Calculations on substitutional Ga (GaCo) in cobalt (Co) (Fm-3m, cubic) with GGA-PBEsol yield an on-site magnetic moment of the solute of -0.1 μ_B and a total magnetization change on defect formation of -3.1 μ_B.